Simulation summary

BaBeSiO4 (space group Cm)
functional: r2SCAN meta-GGA
electronic part of the relative permittivity (εel): 2.82
vibrational part of the static dielectric constant: 6.28
refractive index n: 1.68
birefringence δ: 0.025
reflectivity below the band gap: 0.064
electronic polarisability: 8.63 Å³ per formula unit

Sr6MnIn(BO3)6 (space group P-1), at 300 K
functional: r²SCAN+U
lattice thermal conductivity along the a axis within a single 100 nm grain: 1.9 W/m-K
κL ∥ b (within one 100 nm grain): 1.9 W/m-K
lattice thermal conductivity κL of an individual 100 nm crystallite along the c axis: 1.8 W/m-K

Nb4N5 (space group I4/m), at 300 K
functional: r2SCAN meta-GGA
remark: metallic, and in good metals electrons carry most of the heat; the lattice part leaves out scattering by electrons, so may be too high
Wiedemann–Franz electronic thermal conductivity at 300 K: 6.7 W/m-K
phonon thermal conductivity along the a axis: 14 W/m-K
phonon thermal conductivity along b: 14 W/m-K
LTC along the c-axis: 18 W/m-K

MnCrGeO6 (space group P4_2nm), at 600 K
functional: r²SCAN+U
phonon frequency below which 50% of the heat is carried for a grain size of 100 nm: 143 cm⁻¹
phonon frequency below which 90% of the heat is carried for a grain size of 100 nm: 321 cm⁻¹

CdZnSe2 (space group Pmn2_1)
functional: r²SCAN and r²SCAN+rVV10
εs: 10

Ba3Bi2O6 (space group I4/mmm), conduction electrons
functional: HSE06 + spin-orbit coupling
Seebeck coefficient (1e+18 cm⁻³ doping, 900 K): -441 μV/K
Seebeck coefficient (1e+19 cm⁻³ doping, 900 K): -499 μV/K
Seebeck coefficient (1e+20 cm⁻³ doping, 900 K): -304 μV/K
Seebeck coefficient (1e+21 cm⁻³ doping, 900 K): -106 μV/K

barium hexagallate (space group P6_3mc)
functional: r2SCAN meta-GGA
εs: 13

Ba2MgP2 (space group Ibam)
functional: r²SCAN+rVV10
atomic volume: 30 Å³/atom